Computed values

Q: What does r²SCAN give for Mg8Cu (I4/mmm, #139)?
A: The copper 3d occupation number per atom is 9.9 and the DOS-weighted average of E − E_F over occupied Cu 3d states is -3.13 eV.

Q: What does r2SCAN+rVV10 give for La4IrNSe2 (P2/m, #10)?
A: The lanthanum 5d occupation number per atom is 1.8, the DOS-weighted average of E − E_F over occupied La 5d states is -2.94 eV, the lanthanum 4f occupation number per atom is 0.2, the DOS-weighted average of E − E_F over occupied La 4f states is -2.56 eV, the iridium 5d occupation number per atom is 8.0 and the DOS-weighted average of E − E_F over occupied Ir 5d states is -2.92 eV.

Task: estimate the r²SCAN result for Nb2Mn4Zn3C3 (C2/c).
Answer: niobium 4d occupation number per atom 4.3, DOS-weighted average of E − E_F over occupied Nb 4d states -2.92 eV, manganese 3d occupation number per atom 5.7, DOS-weighted average of E − E_F over occupied Mn 3d states -2.79 eV, zinc 3d occupation number per atom 9.9 and DOS-weighted average of E − E_F over occupied Zn 3d states -7.35 eV

Task: estimate the r²SCAN result for Sr3GaGe3 (C2/m).
Answer: germanium 4p occupation number per atom 3.5 and DOS-weighted average of E − E_F over occupied Ge 4p states -2.30 eV

Q: What does r2SCAN+rVV10 give for Rb2ScUSe4 (P2/m, #10)?
A: The selenium 4p occupation number per atom is 4.8 and the DOS-weighted average of E − E_F over occupied Se 4p states is -3.53 eV.

Q: What does r²SCAN give for V4Au2CN (P-3m1, #164)?
A: The nitrogen 2p occupation number per atom is 4.1 and the DOS-weighted average of E − E_F over occupied N 2p states is -6.58 eV.

Task: estimate the r2SCAN+rVV10 result for Rb3PrNd2S6 (C2/m, #12).
Answer: rubidium 4p occupation number per atom 6.0, VBM-referenced center of mass of the occupied Rb 4p partial DOS -9.91 eV, praseodymium 5d occupation number per atom 1.8, neodymium 5d occupation number per atom 1.8, sulfur 3p occupation number per atom 4.9 and VBM-referenced center of mass of the occupied S 3p partial DOS -1.19 eV

Task: estimate the r²SCAN result for RuPd12Pt3 (P4/mmm, #123).
Answer: ruthenium 4d occupation number per atom 7.0, DOS-weighted average of E − E_F over occupied Ru 4d states -2.91 eV, palladium 4d occupation number per atom 9.2, DOS-weighted average of E − E_F over occupied Pd 4d states -2.74 eV, platinum 5d occupation number per atom 9.0 and DOS-weighted average of E − E_F over occupied Pt 5d states -2.89 eV

Task: estimate the r²SCAN result for Ta2WGe6 (C222, #21).
Answer: tantalum 5d occupation number per atom 4.3, DOS-weighted average of E − E_F over occupied Ta 5d states -3.09 eV, tungsten 5d occupation number per atom 5.2, DOS-weighted average of E − E_F over occupied W 5d states -3.07 eV, germanium 4s occupation number per atom 1.3 and DOS-weighted average of E − E_F over occupied Ge 4s states -9.33 eV

Q: What does r2SCAN+rVV10 give for YSb4Te7 (P-3m1)?
A: The tellurium 5p occupation number per atom is 4.3 and the DOS-weighted average of E − E_F over occupied Te 5p states is -3.58 eV.

Q: What does r²SCAN give for MnCoNiIn (F-43m, #216)?
A: The manganese 3d occupation number per atom is 5.6, the DOS-weighted average of E − E_F over occupied Mn 3d states is -2.50 eV, the cobalt 3d occupation number per atom is 7.9, the DOS-weighted average of E − E_F over occupied Co 3d states is -1.83 eV, the nickel 3d occupation number per atom is 8.9 and the DOS-weighted average of E − E_F over occupied Ni 3d states is -1.92 eV.

Task: estimate the r²SCAN result for Ba5Os3O15Cl (P63cm, #185).
Answer: barium 5p occupation number per atom 5.9, VBM-referenced center of mass of the occupied Ba 5p partial DOS -11.82 eV, osmium 5d occupation number per atom 4.8, VBM-referenced center of mass of the occupied Os 5d partial DOS -6.70 eV, chlorine 3p occupation number per atom 5.8 and VBM-referenced center of mass of the occupied Cl 3p partial DOS -2.85 eV

Q: What does r2SCAN+rVV10 give for C20H13BrClN3O (P-1, #2)?
A: The carbon 2p occupation number per atom is 2.7, the VBM-referenced center of mass of the occupied C 2p partial DOS is -4.90 eV, the hydrogen 1s occupation number per atom is 0.7, the VBM-referenced center of mass of the occupied H 1s partial DOS is -5.54 eV, the oxygen 2p occupation number per atom is 4.6 and the VBM-referenced center of mass of the occupied O 2p partial DOS is -3.60 eV.

Q: What does r²SCAN give for CsHP2O6 (P-1, #2)?
A: The cesium 5p occupation number per atom is 6.0, the VBM-referenced center of mass of the occupied Cs 5p partial DOS is -5.12 eV, the hydrogen 1s occupation number per atom is 0.4, the VBM-referenced center of mass of the occupied H 1s partial DOS is -7.72 eV, the phosphorus 3p occupation number per atom is 1.2 and the VBM-referenced center of mass of the occupied P 3p partial DOS is -5.46 eV.

Q: What does r²SCAN give for HfRu5Ga4 (P4/mmm, #123)?
A: The gallium 4p occupation number per atom is 2.0 and the DOS-weighted average of E − E_F over occupied Ga 4p states is -3.83 eV.

Q: What does r²SCAN give for Co3InSnS2 (R-3m)?
A: The cobalt 3d occupation number per atom is 7.9, the VBM-referenced center of mass of the occupied Co 3d partial DOS is -1.77 eV, the indium 5s occupation number per atom is 1.3, the VBM-referenced center of mass of the occupied In 5s partial DOS is -5.63 eV, the indium 5p occupation number per atom is 1.9 and the tin 5s occupation number per atom is 1.5.

Task: estimate the r2SCAN+rVV10 result for NH4Sc(NH3)F4 (C2).
Answer: fluorine 2p occupation number per atom 5.6 and VBM-referenced center of mass of the occupied F 2p partial DOS -2.01 eV

Q: What does r2SCAN+rVV10 give for La7PtCl12 (R-3, #148)?
A: The lanthanum 5d occupation number per atom is 1.7, the DOS-weighted average of E − E_F over occupied La 5d states is -3.41 eV, the lanthanum 4f occupation number per atom is 0.2, the DOS-weighted average of E − E_F over occupied La 4f states is -3.45 eV, the platinum 5d occupation number per atom is 8.5 and the DOS-weighted average of E − E_F over occupied Pt 5d states is -4.06 eV.

Task: estimate the r²SCAN result for Zn2GaV3O11 (P-1, #2).
Answer: vanadium 3d occupation number per atom 2.9, VBM-referenced center of mass of the occupied V 3d partial DOS -3.30 eV, oxygen 2p occupation number per atom 4.9 and VBM-referenced center of mass of the occupied O 2p partial DOS -2.48 eV

Task: estimate the r²SCAN result for La2YZnO (P4/mmm, #123).
Answer: zinc 3d occupation number per atom 10, DOS-weighted average of E − E_F over occupied Zn 3d states -6.67 eV, oxygen 2p occupation number per atom 4.7 and DOS-weighted average of E − E_F over occupied O 2p states -5.76 eV

Task: estimate the r²SCAN result for HfRhSi2 (Cmcm, #63).
Answer: hafnium 5d occupation number per atom 3.1, DOS-weighted average of E − E_F over occupied Hf 5d states -2.76 eV, rhodium 4d occupation number per atom 8.4, DOS-weighted average of E − E_F over occupied Rh 4d states -3.39 eV, silicon 3p occupation number per atom 2.8 and DOS-weighted average of E − E_F over occupied Si 3p states -4.38 eV

Task: estimate the r2SCAN+rVV10 result for La7AsS5 (Cmcm, #63).
Answer: lanthanum 5d occupation number per atom 2.1, lanthanum 4f occupation number per atom 0.2, DOS-weighted average of E − E_F over occupied La 4f states -2.34 eV, arsenic 4s occupation number per atom 1.5, DOS-weighted average of E − E_F over occupied As 4s states -10.68 eV and arsenic 4p occupation number per atom 3.7

Task: estimate the r²SCAN result for La2Rh6B (Fm-3m, #225).
Answer: boron 2p occupation number per atom 2.3 and DOS-weighted average of E − E_F over occupied B 2p states -4.30 eV

Q: What does r²SCAN give for PdAu5In2 (Pbam, #55)?
A: The palladium 4d occupation number per atom is 9.4, the DOS-weighted average of E − E_F over occupied Pd 4d states is -2.80 eV, the gold 5d occupation number per atom is 9.7, the DOS-weighted average of E − E_F over occupied Au 5d states is -4.79 eV, the indium 5s occupation number per atom is 1.3 and the DOS-weighted average of E − E_F over occupied In 5s states is -6.28 eV.